Task: estimate the DFT-PBEsol result for hexagonal Na4CaCS (P-6m2, #187) (+3% shear strain between [11-20] and [0001]).
Answer: avg. NN distance rNN 2.682 Å, smallest first-neighbour distance of carbon 2.594 Å and maximum first-shell C–neighbour separation r_max 2.594 Å

Q: What does DFT-PBE give for Zr2TaNbN4 (P-6m2) (+1.5% biaxial strain in the (11-20) plane, other dimensions held)?
A: The avg. NN distance rNN is 2.250 Å, the smallest first-neighbour distance of niobium is 2.233 Å and the maximum first-shell Nb–neighbour separation r_max is 2.249 Å.